formula; symmetry; case; method; remark; surface energy per unit area [J m-2]; expt.
NaSbTe₂; Fd-3m, no. 227; (110) slab; r2SCAN+rVV10; -; 0.41; -
Mg₃H₄O; R-3m, no. 166; (0001) slab; r2SCAN+rVV10; -; 0.10; -
zinc-blende boron monophosphide; -; (211) slab; DFT (r2SCAN); may be polar; 2.45; -
CaPb5; Cmmm; (010) surface; DFT (r2SCAN); -; 0.39; -
L12 Pd3Sn; Pm-3m; (110) surface; DFT (r2SCAN); -; 1.50; -
LaOSe; I4₁/acd, no. 142; (116) slab; DFT (r2SCAN); -; 0.56; -
CdIn2TiO6; R3; (01-12) surface; DFT (r2SCAN); -; 1.24; -
Bi2Ti2O7; Cc; (110) surface; DFT (r2SCAN); -; 0.89; -
LiCuF₄; I4/mcm, no. 140; (100) slab; DFT (r2SCAN); -; 0.25; -
Rb₄Bi₃SbF₁₆; P1, no. 1; (100) slab; DFT (PBEsol); -; 0.26; -
GdNbO₃; Pca2₁, no. 29; (120) slab; DFT (r2SCAN); -; 1.69; -
Tc₂Os₃C; P-6m2, no. 187; (10-11) slab; DFT (r2SCAN); -; 3.67; -
Cu₅S₂Cl₃; Cm, no. 8; (40-1) slab; DFT (r2SCAN); -; 0.14; -
HgGaAlSiAs₄; P222, no. 16; (021) slab; DFT (r2SCAN); -; 0.66; -
Ru₃OsSi₄; Im-3m, no. 229; (211) slab; DFT (PBEsol); -; 2.31; -
calcium diboride (CaB₂); P6/mmm, no. 191; (11-21) slab; DFT (r2SCAN); -; 1.08; -
NiAs-type titanium(II) selenide; -; (10-11) slab; r2SCAN+D4; -; 1.01; -
CdZnGe₂P₄; I-4, no. 82; (103) slab; DFT (r2SCAN); may be polar; 0.85; -
Ti₃CN; R3m, no. 160; (0001) slab; DFT (PBEsol); -; 2.14; -
ordered In₀.₅Al₀.₅F₂; Cc, no. 9; (001) slab; DFT (r2SCAN); may be polar; 1.65; -
ordered Ga₀.₂₅Al₀.₇₅Sb; P-43m, no. 215; (310) slab; r2SCAN+rVV10; -; 0.84; -
Y4BiPdSe3; R3m; (01-15) surface; r2SCAN+rVV10; -; 0.84; -
Ge₂₄Se₅; Imm2, no. 44; (001) slab; DFT (r2SCAN); -; 0.31; -
Zr4Ti4Re; R3; (10-11) surface; DFT (r2SCAN); -; 1.72; -
Ta₄Co₄AlGe₃; P-43m, no. 215; (221) slab, spin polarization neglected; DFT (r2SCAN); -; 2.57; -
LaWB₄; Cmmm, no. 65; (131) slab; DFT (r2SCAN); -; 2.14; -
KAgSe; Cmcm, no. 63; (100) slab; r2SCAN+rVV10; -; 0.28; -
ScHgPb; F-43m; (331) surface; DFT (r2SCAN); -; 0.29; -
beta-elemental tantalum; P4₂/mnm, no. 136; (221) slab; DFT (r2SCAN); -; 2.85; Ta (Im-3m): mean surface energy 2.5 J/m² (at the melting point)
LaYSn₂O₇; Imma, no. 74; (101) slab; DFT (r2SCAN); -; 1.39; -
ScMg₃Al₅C₆; Cm, no. 8; (201) slab; DFT (r2SCAN); -; 1.51; -
CsNaV₂O₆; C2/c, no. 15; (10-1) slab; DFT (r2SCAN); -; 0.30; -